First-principles data

According to r2SCAN, CdCu2SiS2Se2 in Fmm2 has a hole effective mass (harmonic mean over directions) of 0.458 mₑ.
According to r2SCAN, MgBa2S2Br2 in I4/mmm has a hole effective mass (harmonic mean over directions) of 0.820 mₑ.
According to r2SCAN, IrSbP in P21/c (remark: doubtful) has a hole effective mass (harmonic mean over directions) of 0.319 mₑ.
At the optB88-vdW level, HfTeH2 in R3m shows a hole effective mass (harmonic mean over directions) of 0.272 mₑ, a Voigt–Reuss–Hill shear modulus of 60.20 GPa, an aggregate Young's modulus Y (VRH) of 148.6 GPa, a c11 of 199.5 GPa and a c12 of 53.51 GPa.
At the HSE06 level, AlInO3 in Pmn21 (remark: doubtful) shows a hole effective mass (harmonic mean over directions) of 2.818 mₑ.
According to r2SCAN, ZnLiCsTe2 in I-4m2 has a hole effective mass (harmonic mean over directions) of 0.509 mₑ.
At the PBEsol level, ZnFrI3 in P63/mmc (remark: doubtful) shows a hole effective mass (harmonic mean over directions) of 0.902 mₑ.
According to r2SCAN, TiMnCu2S2Se2 in Fmm2 (remark: not the ground state; doubtful) has a hole effective mass (harmonic mean over directions) of 0.602 mₑ.
According to PBEsol, ZnSrGeS4 in I-4 has a hole effective mass (harmonic mean over directions) of 1.434 mₑ, a Voigt–Reuss–Hill shear modulus of 21.09 GPa, an aggregate Young's modulus Y (VRH) of 52.96 GPa, a c11 of 66.83 GPa and a c12 of 21.75 GPa.
At the r2SCAN level, Li6S2Se in I4/mmm shows a hole effective mass (harmonic mean over directions) of 0.749 mₑ.
At the TASK level, Ga7N3As4 in R3 (remark: doubtful) shows a hole effective mass (harmonic mean over directions) of 0.925 mₑ.
According to r2SCAN, BaGa2S2Te2 in Cccm (remark: doubtful) has a hole effective mass (harmonic mean over directions) of 0.654 mₑ.
At the LDA level, VNO2F6 in Cmmm (remark: doubtful) shows a hole effective mass (harmonic mean over directions) of 4.418 mₑ.
According to MS0, Rb6Fr2Te3Se in Fmm2 has a hole effective mass (harmonic mean over directions) of 1.992 mₑ and a mixing energy relative to FrRb3Te2 and FrRb3Se2 in the P-4m2 structure of 4.484 meV atom⁻¹.
At the r2SCAN level, BiLaO2Cl2 in P4mm (remark: doubtful) shows a hole effective mass (harmonic mean over directions) of 1.653 mₑ.
At the TPSS level, InAl2AsPSb in C2 (remark: doubtful) shows a hole effective mass (harmonic mean over directions) of 0.317 mₑ.